First-principles data

CoNiAs (F4̄3m, No. 216)
functional: RPA@r2SCAN
total-energy difference E − E_P6̄2m: 27.72 meV/atom

TiVCr2N4 (Pmmm), at 6 GPa
functional: r²SCAN
maximum distance from N to its first-shell neighbors: 2.094 Å
ΔV/V0: -2.164 %

Pt₂CoPdNi₄Si₄ (Amm2, No. 38)
functional: SOGGA11
density of states within about 0.4 eV of the Fermi energy: 0.439 states/eV per atom

B₄NP₂As (P3m1, No. 156)
functional: GGA-PBEsol
minimum optical phonon frequency ω_min at the Γ point (imaginary modes negative): 98.93 cm^-1

NbCo₄Al₃ (P4/mmm, No. 123)
functional: HSE
density of states within about 0.2 eV of the Fermi energy: 0.244 states/eV per atom

CuGaTe2 (Pm), -0.8% biaxial strain in the (001) plane
functional: r2SCAN+D3(BJ)
a-axis lattice constant: 4.116 Å
lattice parameter b: 4.087 Å
cell parameter along the c axis: 6.133 Å
density ρ: 6.256 g/cm³
mean nearest-neighbor separation: 2.629 Å
d_min(Ga–first shell): 2.622 Å
observed: unstrained CuGaTe2 (chalcopyrite, I-42d): density = 5.99 g/cm³

Be2Si2NAs3 (C2)
functional: r²SCAN
V/N: 16 Å³/atom

Hf₃Zr₃PdSb₂ (P6̄2m, No. 189), +4.5% biaxial strain in the (0001) plane
functional: SCAN
density of states within about 0.2 eV of the Fermi energy: 0.542 states/eV per atom

BeSe₂ (Pnnm, No. 58)
functional: LDA (VWN)
computed electronic band gap: 0.2 eV

Hf₄Ru₅Zn (P4/mmm, No. 123)
functional: r²SCAN
V/N: 16 Å³/atom

InB₄P₃Sb₂ (R3m, No. 160), on the lattice of InB4P3As2
functional: rev-vdW-DF2
density of states within about 0.2 eV of the Fermi energy: 0.195 states/eV per atom

Hf₆Al₂PN (C2/m, No. 12), on the lattice of Ti6Al2PN
functional: HSEsol
computed electronic band gap: 0.0 eV